Q: What does HSE06 give for a Nb$_{\mathrm{Pb}}$ center in tetragonal O$_3$PbTi [P4mm, no. 99]?
A: The shortest Nb–O separation, defect charge +3 is 2.01 Å, the off-centre displacement of the Nb atom at charge +3 is 0.35 Å, the shortest Nb–O separation, defect charge +2 is 2.10 Å, the off-centre displacement of the Nb atom at charge +2 is 0.29 Å, the shortest Nb–O separation, defect charge +1 is 2.10 Å and the off-centre displacement of the Nb atom at charge +1 is 0.33 Å.

Task: estimate the HISS result for a regular Hf atom (as a self-trapping site) near the interface of HfO2/SiO2 on Si0.75Ge0.25(001) strained to Si (0.7 Å into the amorphous SiO2 from interface 2, the first interface of SiO2 with HfO2, at a site bonded to 5 O) (remark: one site in one model; one charge is only metastable; the same calculation in HSE06 missed its lab check).
Answer: (0/-1) charge transition level above the VBM of Si$_{0.75}$Ge$_{0.25}$ 1.56 eV

Q: What does r2SCAN (VASP) give for Al on Au's site at the coherent twin boundary on (111) in Au [Fm-3m] (relative to its site in the bulk) (remark: not checked against measurements)?
A: The site energy at 0.0 Å from the fault center (hexagonal stacking) is -0.016 eV, the site energy ΔE in a cubic (ABC) stacking environment, 2.4 Å from the central plane of the planar defect is -0.008 eV and the site energy ΔE in a cubic (ABC) stacking environment, 4.8 Å from the central plane of the planar defect is -0.004 eV.

Q: What does r2SCAN+rVV10//rev-vdW-DF2 give for the reaction N2H4* → 2 NH2* on Ru(0001) precovered with 2.0 CH2CHCHCH2 per nm² (1.02 nm² cell) (remark: the same calculation in rev-vdW-DF2 missed its lab check on clean surfaces' barriers)?
A: The activation energy (E$_a$) relative to the adsorbed reactant state is 0.46 eV, the E$_{TS}$ − E(separately adsorbed products) is 2.50 eV and the transition-state energy relative to that on the clean surface, both referenced to the gas phase is 0.67 eV.

Q: What does r2SCAN give for an O atom (bonded to 4 In; 3.04 Å from the defect) at an O vacancy (charge 0; the missing O was bonded to 2 In and 1 Ga; nearest metals Ga at 1.5 Å, In at 1.6 Å, In at 2.3 Å, In at 3.2 Å and In at 3.5 Å) in amorphous In-Ga-Zn-O (In:Ga:Zn = 10:1:1) (remark: not checked against measurements; a learned potential made the glass; with the core hole its sign may differ)?
A: The O 1s BE shift (initial state only) vs. mean O BE of the defect-free film is 0.58 eV and the initial-state contribution to the O 1s binding energy shift, referenced to the same atom with no defect present is 0.17 eV.

Task: estimate the ωB97X-D3(BJ) result for the reactant complex of the gas-phase ligand exchange Sb(N(CH3)2)3 + Zn(C2H5)2 → Sb(N(CH3)2)2(C2H5) + Zn(N(CH3)2)(C2H5) (singlet).
Answer: ΔS(298 K, 1 bar) relative to separated reactants -201.6 J/(mol K), length of the extra nitrogen-zinc bond connecting the two reaction partners 2.39 Å, N-Zn Mayer bond order (extra bond between the reactants) 0.14 and net Hirshfeld charge on the first reactant moiety 0.24 e

Q: What does r2SCAN+rVV10 give for antipolar orthorhombic Pbca ZrO$_2$ with a zinc cation fraction of 3.12% and a compensating oxygen-vacancy concentration of 1.56% of O sites (epitaxial constraint: polar phase (001), biaxial strain 0%, orientation of lowest energy for this phase, 1 SQS, Zr$_{31}$ZnO$_{63}$)?
A: The ECN(Zn) is 5.8, the mean bond length around Zn is 2.141 Å, the ECN(Zr) is 6.8, the mean bond length around Zr is 2.144 Å, the ECN(O) is 3.4 and the mean bond length around O is 2.142 Å.

Task: estimate the PBEsol result for HfOsP [P-62m] (remark: not checked against measurements; the lattice has imaginary phonons at 295 K in one or more functionals).
Answer: G/A (ballistic) across (0001) 0.765 ×10¹⁵ S/m², G/A (ballistic) across (10$\bar{1}$0) 0.289 ×10¹⁵ S/m², G/A (ballistic) across (11$\bar{2}$0) 0.286 ×10¹⁵ S/m², G/A (ballistic) across (10$\bar{1}$1) 0.654 ×10¹⁵ S/m² and ballistic conductance per area, mean over all planes 0.488 ×10¹⁵ S/m²

Task: estimate the r2SCAN with half a core hole result for an O atom (neighbours Ga at 1.83 Å (which has 4 O), Ga at 1.83 Å (4 O), Ga at 2.08 Å (5 O)) in Ga-Zn-O in the amorphous phase (Ga:Zn at. ratio 1:2) (pristine, quenched model 1, 1 eV broadening, energies calibrated against the measured ZnO peak) (remark: such values missed their lab check; a learned potential made the glass).
Answer: O K-edge absorption threshold (taken at a cross-section of 0.25 Mb) 532.61 eV, spectral centroid E$_c$ of the oxygen K-edge absorption in the range 528 to 548 eV 539.15 eV, O K-edge XAS peak position (1st of 4 peaks) 536.4 eV, energy of the 2nd of 4 peaks in the O K-edge XANES 538.2 eV, position of the 3rd of 4 oxygen K-edge X-ray absorption peaks 541.9 eV and O K-edge XANES peak energy (peak 4 of 4) 545.4 eV

Q: What does PBEsol ΔSCF on r2SCAN+rVV10 geometries give for an F atom (in F5Mo; bonded to Mo, and to In of the surface; F-Mo 2.07 Å, F-surface In 2.17 Å) of reacted MoF6 (split into F5MoO (with O from the slab, on In) and F (on In)) on bare (111) slab of bixbyite-phase In$_2$O$_3$ (surface concentration Γ = 0.56 nm⁻²) (remark: its lab check passed, but had no case like this; other products may be lower)?
A: The BE(F 1s) relative to E$_{vac}$ of the surface prior to adsorption (single-line experimental calibration) is 690.07 eV.

Task: estimate the HSE06 result for a Gd$_{\mathrm{Ce}}$ center in ceria (CeO$_2$) [Fm$\bar{3}$m, no. 225] (remark: r2SCAN misplaces the host's 4f levels; the host's gap may be too narrow; not checked against measurements).
Answer: (3+/2+) level relative to the valence band maximum 0.31 eV, (3+/2+) level's depth below the conduction band minimum 3.31 eV, (2+/+) level relative to the valence band maximum 1.01 eV, (2+/+) level's depth below the conduction band minimum 2.62 eV, (+/-) level relative to the valence band maximum 1.09 eV and (+/-) level's depth below the conduction band minimum 2.54 eV

Q: What does r2SCAN give for a Ga atom (bonded to 5 O at 1.84 to 2.24 Å) in amorphous Ga-Zn oxide (Ga:Zn = 2:1) (defect-free, quenched sample 5) (remark: such values missed their lab check; a learned potential made the glass)?
A: The ⁷¹Ga quadrupolar coupling constant C_Q is 18.8 MHz and the quadrupolar asymmetry parameter η$_Q$ is 0.26.

Q: What does PBEsol on r2SCAN geometries give for vacancy-mediated silver diffusion in hexagonal C$_2$SiTi$_3$ [P6$_3$/mmc, no. 194] (substitutional on the Si site, paired with V_Si) (remark: not checked against measurements; activation energies built on it missed their lab check)?
A: The migration barrier within the (001) plane is 0.72 eV and the maximum saddle-point energy of the dopant-moving jumps, with the lowest dopant–vacancy pair as zero is 0.46 eV.

Q: What does r2SCAN on HSE06 geometries give for the (Ga$_{\mathrm{Zr}}$–C$_{\mathrm{O}}$) defect complex in monoclinic O$_2$Zr (charge 0, spin 1/2, on the O site with 3 Zr at a mean 2.09 Å, about C1 symmetry, nucleus: Zr with 7 O at 2.04 to 2.35 Å, 3.32 Å from the atom with the most spin) (remark: this charge is never the stable one; the isotropic part lacks core polarization; in a test radical the isotropic part was over 25% off the all-electron value)?
A: The ⁹¹Zr anisotropic hyperfine coupling constant b (A∥ = a + 2b) is -1.49 MHz.

Task: estimate the DLPNO-CCSD(T)/CBS//B3LYP-D4 plus ωB97M-V/SMD solvation result for the aqueous cleavage of the Si-Si bond of SiH$_3$-SiH$_3$ (a cluster model of silicon) by F⁻ (2 added explicit waters, c(etchant) = 1 mol/L, along the associative path) (remark: this method missed its lab check; rough, as its top isn't a saddle).
Answer: overall free-energy barrier ΔG‡ (25 °C, largest climb from the reactants or any earlier minimum) 75.7 kJ mol⁻¹ and lg(k/s⁻¹) per bond from Eyring theory at 25 °C and c(etchant) = 1 mol/L -0.5

Q: What does PBEsol on r2SCAN geometries give for an extra La atom in amorphous HfSiO4 (mean over cells' lowest sites) (remark: not checked against measurements; a learned potential made the glass; charge or spin leaves the guest in some cells; a charge between them is left out, as it didn't stay on the guest)?
A: The (3+/+) level relative to the valence band maximum is 2.96 eV.

Task: estimate the PBEsol ΔSCF on r2SCAN+rVV10 geometries result for a surface Ge atom (bonded to 2 Ge, and to O of the adsorbate; 0.8 Å below the adsorbate-free surface's top heavy atom) beside adsorbed atomic O on Ge(100)-p(2×2) (clean, buckled dimers) (surface concentration Γ = 0.78 nm⁻²) (remark: a 3p hole stands in for the 3d one; a bond of the surface opens; less sure, as electrons probably drifted into a level that the hole pulls down).
Answer: BE(Ge 3d5/2) relative to E$_{vac}$ of the surface prior to adsorption (single-line experimental calibration) 34.42 eV and Ge 3d5/2 core-level shift with respect to the substrate line 0.60 eV

Q: What does r2SCAN give for Cl on O's site in amorphous In-Ga-Zn oxide (In:Ga:Zn = 1:1:4) (at an O site originally bonded to Zn at 1.97 Å, Zn at 1.97 Å, In at 2.08 Å, In at 2.48 Å) (remark: a learned potential made the glass; not checked against measurements; one site in one model; includes a lasting rearrangement of the glass)?
A: The Fermi level, counted upwards from the conduction band minimum, at which the ion takes two electrons and parts into a neutral O vacancy and a distant ion (charge +1) is 0.60 eV.

Q: What does r2SCAN+rVV10 give for GaN(0001) with three F for every four top Ga atoms and adsorbed ZrCl$_4$ (undissociated, 0.95 molecules/nm²) (remark: the slab has an unscreened polarization field; a bond of the surface opens)?
A: The adsorption-induced deformation energy of the surface is 1.94 eV, the E$_{def}$(adsorbate) is 1.48 eV, the adsorbate-slab interaction energy, excluding deformation energies is -6.51 eV, the adsorption energy contribution from nonlocal vdW correlation is -0.54 eV, the zero-point energy change upon adsorption (ΔZPE) is 0.03 eV and the highest harmonic vibrational frequency of the adsorbate is 420 cm^-1.

Task: estimate the r2SCAN on HSE06 geometries result for Mg on Hf's site next to W on Hf's site in monoclinic HfO2 [P21/c] (charge -1, spin 1/2, about C1 symmetry, nucleus: Mg with 7 O at 2.04 to 2.46 Å, part of the defect, 3.19 Å from the atom with the most spin) (remark: the isotropic part lacks core polarization).
Answer: isotropic HFCC of magnesium-25 -1.71 MHz and b(²⁵Mg) = (A∥ − a)/2 -0.18 MHz

Q: What does binary-encounter-Bethe (BEB) theory on Hartree-Fock orbitals with an ωB97M-V threshold give for gaseous Co(acac)(C4H6) (name: (acetylacetonato)(butadiene)cobalt) (remark: not checked against measurements; spin-contaminated)?
A: The electron-impact ionization rate constant (Maxwellian EEDF, T$_e$ = 2 eV) is 1e-15 m³/s, the electron-impact ionization rate constant (Maxwellian EEDF, T$_e$ = 3 eV) is 6.1e-15 m³/s, the electron-impact ionization rate constant (Maxwellian EEDF, T$_e$ = 5 eV) is 3.3e-14 m³/s and the electron-impact ionization rate constant (Maxwellian EEDF, T$_e$ = 10 eV) is 1.7e-13 m³/s.

Q: What does r2SCAN+rVV10 give for Mg-doped tetragonal (P42/nmc) HfO$_2$ with Mg on 6.25% of cation sites and compensating vacancies on 3.12% of O sites (epitaxial constraint: polar phase (111), biaxial strain 0%, orientation of lowest energy for this phase, 1 SQS, Hf$_{30}$Mg$_2$O$_{62}$) (remark: this method missed its lab check; the tetragonal cell is distorted, and is tetragonal only on average)?
A: The ΔE relative to the polar Pca2_1 film is 18.1 meV per formula unit.

Task: estimate the r2SCAN result for vacancy-mediated potassium diffusion in cubic AlIr [Pm$\bar{3}$m, no. 221] (substitutional on the Ir site, paired with V_Ir) (remark: this method missed its lab check; the ideal crystal is unstable in this method; an upper bound).
Answer: extrinsic diffusion activation energy (fixed vacancy concentration) 4.66 eV

Q: What does r2SCAN+rVV10 give for Si(OEt)4 adsorbed on bare In0.5Ga0.5As(110) (coverage 0.51 per nm², intact) (remark: the alloy is an ordered stand-in)?
A: The q$_{ads}$ (Bader, net) is -0.04 e and the vacuum level shift ΔE$_{vac}$ due to adsorption is -0.96 eV.

Q: What does r2SCAN give for an O atom (bonded to 1 In and 2 Ga; 3.65 Å from the defect) at an O vacancy (charge +2; the missing O was bonded to 3 Ga; nearest metals Ga at 1.9 Å, Ga at 2.2 Å, Ga at 2.8 Å, Ga at 3.0 Å and Ga at 3.3 Å) in In-Ga-O in the amorphous phase (In:Ga at. ratio 1:5) (remark: not checked against measurements; a learned potential made the glass; includes a lasting rearrangement of the glass; without the cell's charged background, about 0.2 eV higher per unit of positive charge; with the core hole its sign may differ)?
A: The O 1s BE shift (initial state only) vs. mean O BE of the defect-free film is -0.72 eV and the initial-state contribution to the O 1s binding energy shift, referenced to the same atom with no defect present is -0.16 eV.

Task: estimate the ωB97X-D3(BJ) result for the gas-phase oxidative addition Ru(cod)(CO)2 + H2O → RuH(cod)(OH)(CO)2 (cod: 1,5-cyclooctadiene).
Answer: atomic charge of Ru in the first reactant from Hirshfeld population analysis 0.24 e, r(O-H) for the reacting bond of reactant 2 0.96 Å, MBO of the reacting O–H bond in reactant 2 1.00 and Hirshfeld charge at the O center of the second reactant -0.33 e

Task: estimate the RPBE ΔSCF on r2SCAN+rVV10 geometries result for a surface Ti atom (bonded to H and 8 Si, and to C and Al of the adsorbate; level with the adsorbate-free surface's top heavy atom) beside reacted AlHMe2 (split into C2H6Al (on Si and Ti) and H (on Si and Ti)) on bare C54-TiSi2(001) (coverage 0.64 per nm²) (remark: its lab check passed, but had no case like this; the thin slab distorts; the surface is metastable, as it has a lower form; its calibration, in a metal, may not carry over; other products may be lower).
Answer: Ti 2p3/2 binding energy (referenced to the Fermi level, calibrated to one measured line) 453.95 eV

Q: What does HSE06 on r2SCAN geometries give for an O atom (bonded to 1 In and 3 Zn; 2.86 Å from the defect) at interstitial H (charge -1; as H on metal; nearest metals Zn at 1.5 Å, Zn at 1.8 Å, Zn at 2.1 Å, Zn at 2.7 Å and Zn at 3.1 Å) in In-Zn-O in the amorphous phase (In:Zn at. ratio 1:3) (remark: such values missed their lab check; a learned potential made the glass; usually not the lowest form at this charge)?
A: The C_Q(¹⁷O) is -2.12 MHz.

Task: estimate the rev-vdW-DF2 result for an ordered monolayer of the alcohol C4H10O (R-OH → RO* + H*, R = butyl, H* on a surface anion) on uncovered β-Ga$_2$O$_3$ (010) surface (Γ = 4.37 molecules nm⁻², 3/cell) (remark: this kind of calculation missed its lab check; such tilts were far too large; includes a rearrangement of the surface).
Answer: tail tilt ⟨θ⟩ from the surface normal 49.7 degrees

Q: What does PBEsol give for the band of the symmetric Mo-O stretch of O bonded to Cu and Mo (one mode per cell) at the reacting site after the step MoO2Cl2 → MoO2Cl* + Cl* on pristine Cu(111) (supercell cross-section 0.9 nm²) (remark: such values missed their lab check in r2SCAN+rVV10; the product may have lower forms)?
A: The harmonic frequency is 874 cm^-1.

Q: What does r2SCAN on r2SCAN+rVV10 geometries give for the adsorbed product of the step Si-H* + AlMe2(OiPr) → Si-AlMe(OiPr)* + CH4 on H/Si$_{0.5}$Ge$_{0.5}$(100)-(2×1) with two H per dimer, one on each atom (surface concentration Γ = 0.82 nm⁻²) (remark: one random arrangement of the alloy; the product may have lower forms)?
A: The E$_{vac}$(with adsorbate) − E$_{vac}$(without adsorbate) is -0.04 eV.

Task: estimate the r2SCAN result for an O vacancy near the interface of Hf$_{0.5}$Zr$_{0.5}$O$_2$/SiO$_2$ on Si(001) (1.6 Å into the amorphous SiO2 from interface 2, the first interface of SiO2 with Hf0.5Zr0.5O2, at a site bonded to 2 Si) (remark: one site in one model; shallow levels aren't counted).
Answer: most stable charge state over the full Si bandgap 0.00 e